Simulation summary

| Compound | Case | Functional | Remark | Result |
|---|---|---|---|---|
| uptake of one C2H5NO2 by aqueous [WO3(OH)]⁻ to form [WO2(C2H4NO2)(OH)2]⁻ | ligand, in any protonation state: acetohydroxamate | ωB97M-V/SMD//B3LYP-D4 with 12 explicit outer waters plus a DLPNO-CCSD(T) correction found without them | not checked against measurements, and ωB97M-V/SMD's mean absolute error on binding constants is 2.5 log units | logarithmic equilibrium constant log K at 25 °C 4.9 |
| substitution step from [MoO(OH)3(H2O)] + C4H6O6 to [MoO(C4H4O6)(OH)(H2O)2] + H2O in water | ligand, in any protonation state: L-tartrate | LC-ωPBE-D3(BJ)/SMD//B3LYP-D4 with no outer waters | not checked against measurements, and ωB97M-V/SMD's mean absolute error on binding constants is 9.3 log units | logarithmic equilibrium constant log K at 25 °C 4.1 |
| aqueous equilibrium [WO3(H2SiO4)]²⁻ + H4SiO4 + H2O ⇌ [WO2(H2SiO4)(H3SiO4)(OH)(H2O)]²⁻ | ligand, in any protonation state: silicate | LC-ωPBE-D3(BJ)/SMD//B3LYP-D4 with no outer waters | not checked against measurements, and ωB97M-V/SMD's mean absolute error on binding constants is 9.3 log units | logarithmic equilibrium constant log K at 25 °C 1.3 |
| the aqueous equilibrium [RuO(OH)4] + C6H8O7 ⇌ [RuO2(C6H6O7)(H2O)] + 2 H2O | ligand, in any protonation state: citrate | ωB97M-V/SMD//B3LYP-D4 with 12 explicit outer waters | not checked against measurements, and ωB97M-V/SMD's mean absolute error on binding constants is 2.5 log units; a structure keeps a stray imaginary mode | logarithmic equilibrium constant log K at 25 °C 6.4; standard-state reaction Gibbs free energy (25 °C) -36.4 kJ/mol |
| ligand exchange [Ge(C3H2O4)(OH)4]²⁻ + C3H4O4 → [Ge(C3H2O4)2(OH)2]²⁻ + 2 H2O in water | ligand, in any protonation state: malonate | ωB97M-V/SMD//B3LYP-D4 with 12 explicit outer waters | not checked against measurements, and ωB97M-V/SMD's mean absolute error on binding constants is 2.5 log units; a species often fell apart among outer waters | logarithmic equilibrium constant log K at 25 °C 8.4; standard-state reaction Gibbs free energy (25 °C) -47.7 kJ/mol |
| reaction [WO4]²⁻ + C6H6O3 ⇌ [WO3(C6H5O3)(OH)]²⁻ in aqueous solution | ligand, in any protonation state: maltolate | r2SCAN-D4/SMD//B3LYP-D4 with 12 explicit outer waters | not checked against measurements, and ωB97M-V/SMD's mean absolute error on binding constants is 2.5 log units | logarithmic equilibrium constant log K at 25 °C 2.4 |
| aqueous equilibrium [MoO(OH)3(H2O)] + HSO4⁻ + H⁺ ⇌ [MoO(SO4)(OH)(H2O)3] | ligand, in any protonation state: sulfate | ωB97M-V/C-PCM//B3LYP-D4 with no outer waters and a literature proton hydration energy | not checked against measurements, and ωB97M-V/SMD's mean absolute error on binding constants is 9.3 log units | logarithmic equilibrium constant log K at 25 °C -1.3 |
| ligand exchange [Ge(OH)6]²⁻ + C2H5NO2 → [Ge(C2H3NO2)(OH)4]²⁻ + 2 H2O in water | ligand, in any protonation state: acetohydroxamate | PBE0-D3(BJ)/SMD//B3LYP-D4 with 12 explicit outer waters | not checked against measurements, and ωB97M-V/SMD's mean absolute error on binding constants is 2.5 log units | logarithmic equilibrium constant log K at 25 °C 7.4 |
| solution-phase reaction H3PO4 + [Ti(PO4)(OH)3(H2O)]²⁻ → H2O + [Ti(HPO4)2(OH)2(H2O)]²⁻ (solvent: water) | ligand, in any protonation state: phosphate | PBE0-D3(BJ)/SMD//B3LYP-D4 with no outer waters | not checked against measurements, and ωB97M-V/SMD's mean absolute error on binding constants is 9.3 log units | logarithmic equilibrium constant log K at 25 °C 14.2 |
| ligand exchange [Ti(H3SiO4)(OH)5]²⁻ + H4SiO4 → [TiO(H3SiO4)2(OH)2]²⁻ + 2 H2O in water | ligand, in any protonation state: silicate | PBE0-D3(BJ)/SMD//B3LYP-D4 with no outer waters | not checked against measurements, and ωB97M-V/SMD's mean absolute error on binding constants is 9.3 log units | logarithmic equilibrium constant log K at 25 °C 9.5 |
| binding of H4SiO4 to [Sb(H3SiO4)(OH)2] in water to give [Sb(H3SiO4)2(OH)(H2O)] | ligand, in any protonation state: silicate | LC-ωPBE-D3(BJ)/SMD//B3LYP-D4 with no outer waters | not checked against measurements, and ωB97M-V/SMD's mean absolute error on binding constants is 9.3 log units | logarithmic equilibrium constant log K at 25 °C -0.3 |
| uptake of one C2H2O4 molecule by [Ru(OH)4(H2O)2](aq) to produce [RuO(C2O4)(H2O)3](aq) with loss of 2 H2O | ligand, in any protonation state: oxalate | r2SCAN-D4/SMD//B3LYP-D4 with no outer waters | not checked against measurements, and ωB97M-V/SMD's mean absolute error on binding constants is 9.3 log units | logarithmic equilibrium constant log K at 25 °C 13.2 |
| the aqueous equilibrium [Hf(OH)4(H2O)2] + C6H6O3 ⇌ [Hf(C6H5O3)(OH)3(H2O)2] + H2O | ligand, in any protonation state: maltolate | r2SCAN-D4/SMD//B3LYP-D4 with 12 explicit outer waters | not checked against measurements, and ωB97M-V/SMD's mean absolute error on binding constants is 2.5 log units | logarithmic equilibrium constant log K at 25 °C 9.8 |
| the aqueous equilibrium [WO3(H3SiO4)]⁻ + H4SiO4 ⇌ [WO2(H3SiO4)2(OH)]⁻ | ligand, in any protonation state: silicate | r2SCAN-D4/SMD//B3LYP-D4 with no outer waters | not checked against measurements, and ωB97M-V/SMD's mean absolute error on binding constants is 9.3 log units | logarithmic equilibrium constant log K at 25 °C 0.3 |
| the aqueous equilibrium [Zr(H2PO4)(OH)(H2O)6]²⁺ + H3PO4 ⇌ [Zr(H2PO4)2(H2O)6]²⁺ + H2O | ligand, in any protonation state: phosphate | r2SCAN-D4/SMD//B3LYP-D4 with no outer waters | not checked against measurements, and ωB97M-V/SMD's mean absolute error on binding constants is 9.3 log units | logarithmic equilibrium constant log K at 25 °C 8.0 |
| the aqueous equilibrium [TeO(OH)2(H2O)] + H3PO4 ⇌ [Te(H2PO4)(OH)3] + H2O | ligand, in any protonation state: phosphate | LC-ωPBE-D3(BJ)/SMD//B3LYP-D4 with no outer waters | not checked against measurements, and ωB97M-V/SMD's mean absolute error on binding constants is 9.3 log units | logarithmic equilibrium constant log K at 25 °C 4.6 |
| substitution step from [Ge(OH)4] + C4H6O5 to [Ge(C4H5O5)(OH)3] + H2O in water | ligand, in any protonation state: L-malate | PBE0-D3(BJ)/SMD//B3LYP-D4 with no outer waters | not checked against measurements, and ωB97M-V/SMD's mean absolute error on binding constants is 9.3 log units | logarithmic equilibrium constant log K at 25 °C -3.0 |
| [TiO(H2O)5]²⁺ + C7H6O3 = [Ti(C7H5O3)(OH)(H2O)3]²⁺ + 2 H2O (aqueous) | ligand, in any protonation state: salicylate | LC-ωPBE-D3(BJ)/SMD//B3LYP-D4 with no outer waters | not checked against measurements, and ωB97M-V/SMD's mean absolute error on binding constants is 9.3 log units | logarithmic equilibrium constant log K at 25 °C -1.2 |
| the aqueous equilibrium [Ti(C2O4)2(OH)2]²⁻ + C2H2O4 ⇌ [Ti(C2O4)3]²⁻ + 2 H2O | ligand, in any protonation state: oxalate | r2SCAN-D4/SMD//B3LYP-D4 with no outer waters | not checked against measurements, and ωB97M-V/SMD's mean absolute error on binding constants is 9.3 log units | logarithmic equilibrium constant log K at 25 °C 7.8 |
| aqueous [Ge(OH)5]⁻ + C2H6O2 ⇌ [Ge(C2H4O2)(OH)3]⁻ + 2 H2O | ligand, in any protonation state: ethylene glycol | ωB97M-V/SMD//B3LYP-D4 with 12 explicit outer waters plus a DLPNO-CCSD(T) correction found without them | not checked against measurements, and ωB97M-V/SMD's mean absolute error on binding constants is 2.5 log units | logarithmic equilibrium constant log K at 25 °C 4.3 |
| the aqueous equilibrium [Zr(OH)2(H2O)6]²⁺ + C7H6O3 ⇌ [Zr(C7H4O3)(H2O)6]²⁺ + 2 H2O | ligand, in any protonation state: salicylate | PBE0-D3(BJ)/SMD//B3LYP-D4 with no outer waters | not checked against measurements, and ωB97M-V/SMD's mean absolute error on binding constants is 9.3 log units | logarithmic equilibrium constant log K at 25 °C 4.7 |
| [Zr(C2H3O2)(OH)(H2O)5]²⁺ + C2H4O2 = [Zr(C2H3O2)2(H2O)4]²⁺ + 2 H2O (aqueous) | ligand, in any protonation state: acetate | ωB97M-V/SMD//B3LYP-D4 with no outer waters | not checked against measurements, and ωB97M-V/SMD's mean absolute error on binding constants is 9.3 log units | logarithmic equilibrium constant log K at 25 °C 2.0; standard-state reaction Gibbs free energy (25 °C) -11.4 kJ/mol |
| substitution step from [As(H2PO4)(OH)2] + H3PO4 to [As(H2PO4)2(OH)] + H2O in water | ligand, in any protonation state: phosphate | r2SCAN-D4/SMD//B3LYP-D4 with 12 explicit outer waters | not checked against measurements, and ωB97M-V/SMD's mean absolute error on binding constants is 2.5 log units | logarithmic equilibrium constant log K at 25 °C -2.3 |
| the aqueous equilibrium [Zr(OH)2(H2O)6]²⁺ + C9H7NO ⇌ [Zr(C9H6NO)(OH)(H2O)4]²⁺ + 3 H2O | ligand, in any protonation state: 8-hydroxyquinolinate | ωB97M-V/SMD//B3LYP-D4 with no outer waters | not checked against measurements, and ωB97M-V/SMD's mean absolute error on binding constants is 9.3 log units | logarithmic equilibrium constant log K at 25 °C 7.5; standard-state reaction Gibbs free energy (25 °C) -42.6 kJ/mol |